AsClSr2 in R-3m, +3% equibiaxial strain in (0001) by SevenNet-l3i5 (machine-learned potential) => E_strain 8.915 meV atom⁻¹, mean biaxial stress (tension positive) 1.472 GPa
MnPt4 in I4/m by r2SCAN => total magnetic moment per atom 1.1 μ_B/atom